Calculated properties

compound & case & functional & remark & result \\
\hline
OH-terminated amorphous Al$_{2}$O$_{3}$ (7.2 OH nm⁻²) & reaction [C2H3O2]* + Ru(EtCp)2 → EtCp* + [C2H3O2]Ru(EtCp)* (Ru(EtCp)2 = bis(ethylcyclopentadienyl)ruthenium) at a full inhibitor layer of acetic acid (bound by AcOH + OH* → C2H3O2* + H2O; 5.4 per nm²), cell footprint 1.11 nm² & optB88-vdW//r2SCAN+rVV10 & not checked against measurements; crowded by its periodic images; from a constrained structure, not a true saddle; one patch of a glass that a learned potential made; the reference layer relaxed to a lower form; the slab has a lower form & activation barrier (from the adsorbed state) 5.13 eV \\
Ru(0001), with a quarter layer of O in hcp hollows (2×2) & etch step *Ru + *OH + HF(g) → *Ru-F + H2O(g) (HF turning OH into H2O; once the site has reacted with 1 HF), simulation cell with a 1.01 nm² cross-section parallel to the surface & r2SCAN+rVV10 & not checked against measurements; no saddle was found; the barrier from the intact adsorbed state is unknown & activation barrier (from the start of the path) 0.00 eV \\
bare Si(001)-(2×1) surface, biaxial strain −1.5% & reaction Al (second layer) + Si (top layer) → Al (top layer) + Si (second layer) (direct exchange between the top two layers; the two bonded atoms swap places directly, with no adatom or vacancy to help), cell cross-section 2.29 nm² parallel to the surface & rev-vdW-DF2//r2SCAN+rVV10 & not checked against measurements; the reference surface relaxed to a lower form & activation barrier 1.09 eV; reverse barrier 1.48 eV \\
a-Si$_{3}$N$_{4}$ with 4.3 NH$_{2}$/nm² and 4.3 NH/nm² & reaction N-H* + Ti(NMe2)4 → N-Ti(NMe2)3* + HNMe2 (Ti(NMe2)4 = tetrakis(dimethylamido)titanium), cell footprint 1.16 nm² & HSE06-D3(BJ)//r2SCAN+rVV10 & r2SCAN+rVV10 missed its lab check on barriers; its edge-sharing tetrahedra may be unusually reactive; one patch of a glass that a learned potential made; the slab has a lower form & activation barrier (from the adsorbed state) 0.56 eV; transition-state energy (relative to the separated reactants) -0.48 eV \\
amorphous SiO2 with 4.1 OH per nm² & reaction O-H* + Si(NCO)4 → O-Si(NCO)3* + HNCO, 1.45 nm² cell & optB88-vdW//r2SCAN+rVV10 & r2SCAN+rVV10 missed its lab check on barriers; one patch of a glass that a learned potential made; the adsorbed and transition states count from slightly different forms of the surface; the slab has a lower form & activation barrier (from the adsorbed state) 1.50 eV \\
bromine-covered silicon (001) 2×1 surface & reaction H2(g) + Br* → H* + HBr(g) (exchange with a surface group; the two bonds swap partners) at a surface Si atom, cell cross-section 2.36 nm² parallel to the surface & r2SCAN+rVV10 & not checked against measurements & activation barrier (from the adsorbed state) 2.00 eV; transition-state energy (relative to the separated reactants) 1.97 eV; reverse barrier (from the adsorbed products) 1.35 eV \\
clean (0001) surface of cobalt & reaction WF6 → WF5* + F*, cell footprint 0.84 nm² & rev-vdW-DF2//r2SCAN+rVV10 & r2SCAN+rVV10 missed its lab check on barriers; a higher saddle may lie on the way & activation barrier (from the adsorbed state) 0.03 eV; transition-state energy (relative to the separated reactants) -0.14 eV \\
Si(001)-(2×1), otherwise clean, 1 subsurface P atom under the site & reaction SiH2* → SiH* + H* (decomposition of an adsorbed fragment; the group's H moves to a surface Si atom that is two bonds from its site) bridging the two atoms of one dimer (Si and Si), cell cross-section 2.36 nm² parallel to the surface & r2SCAN+rVV10 & this method missed its lab check on barriers & activation barrier 0.72 eV; reverse barrier 0.89 eV \\
amorphous HfO$_{2}$ with 6.7 OH per nm², carrying the product of O-H* + MoO$_{2}$Cl$_{2}$ → O-MoO$_{2}$Cl* + HCl & reaction MoO2Cl* + H2 → MoHOCl(OH)*, cell footprint 1.19 nm² & HSE06-D3(BJ)//r2SCAN+rVV10 & not checked against measurements; a lower path may exist; one patch of a glass that a learned potential made & activation barrier (from the adsorbed state) 1.48 eV; transition-state energy (relative to the separated reactants) 1.34 eV \\
amorphous Si$_{2}$N$_{2}$O (1.7 NH$_{2}$/nm², 3.4 OH/nm², 3.4 NH/nm²) & reaction N-H* + Si3H8 → N-SiH(SiH3)2* + H2, cell footprint 1.18 nm² & rev-vdW-DF2//r2SCAN+rVV10 & r2SCAN+rVV10 missed its lab check on barriers; its edge-sharing tetrahedra may be unusually reactive; one patch of a glass that a learned potential made; the slab has a lower form & activation barrier (from the adsorbed state) 1.59 eV; transition-state energy (relative to the separated reactants) 1.07 eV \\
amorphous TiO2 with 4.1 OH per nm² & reaction O-[C4H12NSi]* + MoCl5 → O-MoCl4* + [C4H12NSi]Cl* at a full inhibitor layer of bis(dimethylamino)dimethylsilane (bound by SiMe2(NMe2)2 + H* → SiC4H12N* + C2H7N; 2.0 per nm²), 1.46 nm² cell & HSE06-D3(BJ)//r2SCAN+rVV10 & not checked against measurements; its electronic state is in doubt; one patch of a glass that a learned potential made; the adsorbed precursor is ionized, so this holds only at about one per cell & activation barrier (from the adsorbed state) 0.82 eV \\
clean Si(001)-2×1 terminated by a monolayer of Ge & reaction PH3(g) → PH2* + H* (dissociative adsorption) at the two atoms of one dimer (bare Ge and bare Ge), cell cross-section 2.36 nm² parallel to the surface & HSE06-D3(BJ)//r2SCAN+rVV10 & r2SCAN+rVV10 missed its lab check on barriers & activation barrier (from the adsorbed state) 1.02 eV; transition-state energy (relative to the separated reactants) -0.17 eV; reverse barrier 1.50 eV \\
otherwise clean (110)-oriented Al$_{0.5}$Ga$_{0.5}$As surface & reaction H* + H* → H2(g) (recombinative desorption) at two bonded surface atoms (Ga-H and As-H), cell cross-section 1.36 nm² parallel to the surface & RPBE//r2SCAN+rVV10 & r2SCAN+rVV10 missed its lab check on barriers; a higher saddle may lie on the way; one random arrangement of the alloy & activation barrier 1.27 eV; reverse barrier (from the adsorbed products) 1.38 eV \\
otherwise H-covered 4H-SiC(0001) with bilayer steps & reaction C3H8(g) → CH(CH3)2* + H* (dissociative adsorption) at two neighbouring atoms of a step's edge (bare C and bare C), 2.62 nm² cell & rev-vdW-DF2//r2SCAN+rVV10 & r2SCAN+rVV10 missed its lab check on barriers; a spin crossing wasn't calculated & activation barrier (from the adsorbed state) 0.54 eV; transition-state energy (relative to the separated reactants) 0.27 eV; reverse barrier 2.45 eV; overall barrier (largest rise from any state to a later one) 0.54 eV \\
H-covered Ge(001) with 2×1 reconstruction, in which the first atom is dimerized with one Sb atom & reaction H* + H* → H2(g) (recombinative desorption) at neighbouring atoms of two dimers in one row (Ge-H and Ge-H), no H on Sb, 2.56 nm² surface cell & HSE06-D3(BJ)//r2SCAN+rVV10 & r2SCAN+rVV10 missed its lab check on barriers & activation barrier 1.72 eV; reverse barrier (from the adsorbed products) 0.23 eV \\
fluorinated (111)-oriented slab of bixbyite Y$_{2}$O$_{3}$ with 3.1 × 10¹⁴ fluorine atoms per cm² & ligand transfer F* + Si(CH3)4 → CH3* + SiF(CH3)3, which hands CH3 to a top Y atom (originally bonded to 3 O and 3 F), simulation cell with a 1.94 nm² cross-section parallel to the surface & RPBE//r2SCAN+rVV10 & r2SCAN+rVV10 missed its lab check on barriers & activation barrier (from the adsorbed state) 3.32 eV; transition-state energy (relative to the separated reactants) 3.56 eV; reverse barrier (from the adsorbed products) 2.15 eV; overall barrier (largest rise from any state to a later one, desorption included) 3.56 eV \\
clean (111) surface of platinum & reaction Mo(PhEt)2 → Mo(PhEt)* + PhEt* (Mo(PhEt)2 = bis(ethylbenzene)molybdenum), cell footprint 1.07 nm² & r2SCAN+rVV10 & this method missed its lab check on barriers; crowded by its periodic images; from a constrained structure, not a true saddle; its electronic state is in doubt; the adsorbed molecule has a nearly broken bond & activation barrier (from the adsorbed state) 0.78 eV \\
amorphous WO3 with 4.1 OH per nm² (a model of tungsten's native oxide) & reaction HfCp(OMe)3 → Hf(C5H5)(OMe)2* + OMe* (HfCp(OMe)3 = (cyclopentadienyl)trimethoxohafnium), 1.46 nm² cell & ωB97M-V//r2SCAN+rVV10 & r2SCAN+rVV10 missed its lab check on barriers; a lower path may exist; a structure isn't fully relaxed; one patch of a glass that a learned potential made; other bonds change too; the adsorbed molecule has a nearly broken bond & activation barrier (from the adsorbed state) 0.49 eV \\
clean amorphous InGaZnO$_{4}$ surface & etch step (*Cl)(*O)2ZnCl → the surface without it + ZnCl2(g) (ZnCl2 leaving; once the site has reacted with 2 HCl), simulation cell with a 1.16 nm² cross-section parallel to the surface & RPBE//r2SCAN+rVV10 & not checked against measurements; one patch of a glass that a learned potential made; the products lie above the transition state; the saddle covers only part of the step & activation barrier 0.15 eV \\
clean (110) surface of molybdenum & reaction C4H10O3P* → C4H9* + HO3P* at a full inhibitor layer of butylphosphonic acid (bound by BuPO3H2 → PC4H10O3* + ½ H2; 5.9 per nm²), cell footprint 1.54 nm² & rev-vdW-DF2//r2SCAN+rVV10 & r2SCAN+rVV10 missed its lab check on layers' densities and losses; a lower path may exist; a structure isn't fully relaxed; other bonds change too & activation barrier 5.17 eV \\
AlN(0001), with NH2 on three in four of the top Al atoms and NH3 on the rest, carrying the product of N-H* + MoO2Cl2 → N-MoO2Cl* + HCl & reaction MoO2Cl* + H2 → MoHOCl(OH)*, 1.00 nm² cell & ωB97M-V//r2SCAN+rVV10 & not checked against measurements; the polar slab has an unscreened field; the precursor's own reaction is doubtful; the reference surface relaxed to a lower form & activation barrier (from the adsorbed state) 1.75 eV; transition-state energy (relative to the separated reactants) 1.64 eV; reaction energy (from the separated reactants to the adsorbed products) 0.56 eV \\
bare Cu(111) & reaction iPrOH → OiPr* + H* (by O-H scission; iPrOH = isopropanol), 0.88 nm² cell & optB88-vdW//r2SCAN+rVV10 & r2SCAN+rVV10 missed its lab check on barriers & activation barrier (from the adsorbed state) 1.15 eV; transition-state energy (relative to the separated reactants) 0.55 eV \\
bare C54-phase TiSi$_{2}$(001) & reaction Mo(cht)(CO)3 → Mo(cht)(CO)2* + CO* (Mo(cht)(CO)3 = tricarbonyl(cycloheptatriene)molybdenum), cell footprint 1.57 nm² & r2SCAN+rVV10 & this method missed its lab check on barriers; a lower, reacted state exists; a structure isn't fully relaxed; includes a rearrangement of the surface; other bonds change too; the adsorbed molecule has a nearly broken bond; the slab has a lower form & activation barrier (from the adsorbed state) 0.34 eV \\
amorphous MoO3 with 4.1 OH per nm² (a model of molybdenum's native oxide) & reaction C3H9Si* + H2O → C3H10OSi + H* at a full inhibitor layer of (dimethylamino)trimethylsilane (bound by SiMe3(NMe2) + H* → SiC3H9* + C2H7N; 2.7 per nm²), 1.46 nm² cell & ωB97M-V//r2SCAN+rVV10 & r2SCAN+rVV10 missed its lab check on layers' densities and losses; an approximate top, which may be no true saddle; one patch of a glass that a learned potential made & activation barrier (from the adsorbed state) 1.25 eV; transition-state energy (relative to the separated reactants) 0.85 eV \\
clean (110) surface of tungsten & reaction Ru(PhEt)(Et-chd) → C16H21Ru* + H* (by C-H scission; Ru(PhEt)(Et-chd) = (1-ethyl-1,4-cyclohexadiene)(ethylbenzene)ruthenium), cell footprint 1.13 nm² & RPBE//r2SCAN+rVV10 & r2SCAN+rVV10 missed its lab check on barriers; crowded by its periodic images; the adsorbed molecule has a nearly broken bond & activation barrier (from the adsorbed state) 0.26 eV \\
H-terminated Si$_{0.75}$Ge$_{0.25}$(001)-(2×1) at the in-plane lattice parameter of Si (−1.0% strain) & reaction SiCl2(g) + H* → SiHCl2* (insertion in a surface bond) at a surface Si atom, cell cross-section 2.36 nm² parallel to the surface & rev-vdW-DF2//r2SCAN+rVV10 & not checked against measurements; one random arrangement of the alloy & activation barrier (from the adsorbed state) 0.66 eV; transition-state energy (relative to the separated reactants) 0.10 eV; reverse barrier 1.82 eV; overall barrier (largest rise from any state to a later one) 0.66 eV \\